1. Re [P6_3/mmc, no. 194], vacancy-mediated migration of calcium, on the Re sublattice, in a pair with one Re vacancy: DFT (r2SCAN) Bader charge of Ca (in the lowest state) 1.15 e, magnetic moment of Ca (in the lowest state) 0 μB, relaxation volume (in the lowest state) 3.4 Å³, shortest Ca-Re distance (in the lowest state) 2.68 Å
2. Cu [Fm-3m, no. 225], (100) cleavage through a layer of substitutional Ca on Cu sites, Ca coverage 3.92 atoms nm⁻² or 1 per 4 primitive 1×1 cells of the plane, no net cell charge, cut through a 1.79 Å interlayer gap, Ca embedded in the bulk before separation: DFT (r2SCAN) Bader charge of Ca 1.18 e, shortest Ca-Cu distance 2.527 Å, expansion normal to the sheet 0.45 Å
3. TiSi2 [Cmcm], Ca migration by the vacancy mechanism, on Si's site, paired with a vacancy of Si, axes a < c < b: DFT (r2SCAN) Bader charge of Ca (in the lowest state) 1.15 e, magnetic moment of Ca (in the lowest state) 0 μB, relaxation volume (in the lowest state) 6.8 Å³, shortest Ca-Ti distance (in the lowest state) 2.65 Å, shortest Ca-Si distance (in the lowest state) 2.81 Å
4. Ca single atom + V_S(top) in free-standing 1T-TiS2 monolayer, adsorbed from below: r2SCAN+rVV10 Bader charge of Ca 1.52 e, shortest Ca-S distance 2.58 Å
5. alpha-Al2O3, Ca_Al-Hf_Al pair, charge -2, atom: Ca with 7 O at 2.08 to 2.48 Å, part of the defect: DFT (r2SCAN) Bader charge of Ca (ground state) 1.49 e
6. calcium interstitial in hydrogenated SiCN glass, 21 at.% hydrogen, charge state 0, averaged over cells: DFT (r2SCAN) (remark: the glass is a bond-switching model) Bader charge of Ca (at the transition state of migration) 1.45 e, net spin moment (at the transition state of migration) 0.0 μB, distance from Ca to its nearest atom (at the transition state of migration) 2.00 Å, strain energy of the glass (at the transition state of migration) 2.10 eV
7. Rh [Fm-3m, no. 225], vacancy-mediated migration of calcium, on the Rh sublattice, in a pair with one Rh vacancy: DFT (r2SCAN) Bader charge of Ca (in the lowest state) 1.24 e, magnetic moment of Ca (in the lowest state) 0 μB, relaxation volume (in the lowest state) 3.1 Å³, shortest Ca-Rh distance (in the lowest state) 2.66 Å